Calculated properties

formula; space group; functional; result
LuPd3; Pm-3m; DFT (r2SCAN); "density 12.36 g/cm³; energy above competing phases -156 meV/atom; cohesive energy 5.08 eV/atom; states at Fermi level 0.50 per eV per atom"
langbeinite-type Rb2Ca2Be3F12; -; DFT (r2SCAN); "density 2.91 g/cm³; energy above competing phases 14 meV/atom; cohesive energy 5.13 eV/atom"